compound & space group & method & enthalpy of formation [eV per atom] \\
\hline
ordered Cs$_{1.5}$Li$_{2.5}$Ge & P$\bar{3}$m1 & r2SCAN & -0.14 \\
AsKMn & P4/nmm & PBE & -0.38 \\
U2Ni12P7 & P-6 & r2SCAN & -0.70 \\
CuF$_{4}$Mn & I4/mcm & r2SCAN & -2.37 \\